With r2SCAN, we obtain for triclinic CsSrSi2NH6F22 (P1, No. 1) a density of 2.72 g/cm³, an energy relative to competing phases of 15 meV/atom and an atomization energy per atom of 3.84 eV atom⁻¹.

With r2SCAN, we obtain for cubic Mn20Al3C6 (Fm-3m, No. 225) a density of 6.68 g/cm³, an energy relative to competing phases of 104 meV/atom, an atomization energy per atom of 4.20 eV atom⁻¹ and a N(E_F) of 0.60 per eV per atom.

With r2SCAN, we obtain for orthorhombic IrPtInSb (Pmn21, No. 31) a shear modulus of 49 GPa and an elastic modulus (E) of 132 GPa.

With r2SCAN+rVV10, we obtain for rhombohedral BiInTe2 (R-3m, No. 166) a density of 7.33 g/cm³, an energy relative to competing phases of 44 meV/atom, an atomization energy per atom of 2.84 eV atom⁻¹ and a N(E_F) of 0.03 per eV per atom.

With r2SCAN+U, we obtain for orthorhombic CuVF4 (Immm, No. 71) (remark: the magnetic order is undecided) a maximum magnetic moment on an individual atom of 1.89 μB, a magnetization of 0.50 T, a magnitude of the spin polarization at the Fermi level of 29 % and a min(E_non-FM) − E_FM of 1 meV per magnetic atom.

Calculations on GaNbWS5 (P63mc) with r2SCAN+rVV10 yield a ΔH_f of -0.9 eV atom⁻¹.

With PBEsol, we obtain for the (120) face of orthorhombic Zr3CoC3 (Pmmm, No. 47) a workfunction of 3.9 eV.

With r2SCAN+DMFT at 600 K with a fixed double counting, we obtain for tetragonal Zr2TaNb2Mn6Fe2Al2 (I-4, No. 82) (double counting: fixed, bands: r2scan, kelvin: 600) a magnetic-ion contribution to the states at the poorer edge of the DMFT gap (0 if there is no gap or a wide band sets it) of 0.00 %.

With r2SCAN+rVV10, we obtain for triclinic Bi2SiS5 (P-1, No. 2) a density of 5.22 g/cm³, an energy relative to competing phases of 25 meV/atom and an atomization energy per atom of 3.70 eV atom⁻¹.

Calculations on tetragonal CoRhBi (P4/nmm, No. 129) with r2SCAN+rVV10 yield a density of 11.77 g/cm³, an atomization energy per atom of 4.31 eV atom⁻¹ and a N(E_F) of 0.751 per eV per atom.

With G₀W₀@r2SCAN, we obtain for tetragonal Ba2CrMn2P2O2 (I4/mmm, No. 139) (start: r²SCAN) a fundamental gap from single-shot GW on top of r²SCAN of 1.12 eV, a minimum spin-conserving direct band gap (r2SCAN+G0W0) of 1.14 eV, a CBM exchange splitting ΔE_ex (G₀W₀/r²SCAN) of 0.00 eV and a quasiparticle spin splitting of the VB edge in r²SCAN-based G_0W_0 of 0.00 eV.

Calculations on monoclinic BaRuF5 (P21/c, No. 14) with HSE06 yield a computed lowest direct bandgap of 1.89 eV.

With r2SCAN, we obtain for KTlBiF6 (P31c) a ΔH_f of -2.5 eV atom⁻¹.

With HSE06, we obtain for Be4Mn2B2O11 (Cc) a maximum magnetic moment on an individual atom of 2.50 μB, a magnetization of 0.00 T and a min(E_non-FM) − E_FM of -15 meV per magnetic atom.

With HSE06, we obtain for cubic Cs2SiF6 (Fm-3m, No. 225) a computed lowest direct bandgap of 9.33 eV.

With r2SCAN+rVV10, we obtain for orthorhombic PtSiSb2 (Pca21, No. 29) a volume per atom of 22 Å³ per atom.

Calculations on NaLi4Sc6Cr3O6(CO3)10 (P1) with r2SCAN yield an incompressibility of 70 GPa.

With r2SCAN+rVV10, we obtain for orthorhombic NaTaWN4 (Pmn21, No. 31) a magnetic moment of 0.0 μB/atom.

Calculations on rhombohedral Li7Mn9Rh7O32 (R3m, No. 160) with HSE06 (remark: the magnetic order is undecided) yield a maximum magnetic moment on an individual atom of 2.65 μB, a magnetization of 0.06 T and a min(E_non-FM) − E_FM of -3 meV per magnetic atom.

Calculations on KLi3ThO4 (P21/m) with r2SCAN yield a ΔH_f of -2.5 eV atom⁻¹.

With r2SCAN, we obtain for monoclinic La2FeTe4 (P21/m, No. 11) (remark: the magnetic order is undecided) a magnetic moment of 0.4 μB/atom.

With r2SCAN, we obtain for hexagonal BaCaPtAs2 (P63mc, No. 186) a volume per atom of 26 Å³ per atom.

With r2SCAN, we obtain for monoclinic Mg2ZrO4 (P2/c, No. 13) a computed band gap E_g of 4.4 eV.

With r2SCAN, we obtain for Sc2RhIr11Sn2B2 (P4mm) an energy relative to competing phases of 16 meV/atom and a N(E_F) of 0.37 per eV per atom.